Computed values

With r²SCAN, we obtain for ZrB2 in P6/mmm (AlB2-type crystal, [-1-123] shear loading on (11-22), cell otherwise free to relax) a length of the most stretched Zr–B bond at 38.5% shear strain of 2.968 angstrom and a length of the most stretched Zr–B bond at 42% shear strain of 3.036 angstrom.